Computed values

When TlCsClI(1 1 0) (#99) (slab thickness = 10.6 Å) is calculated with LDA, the electron affinity is 2.47 eV.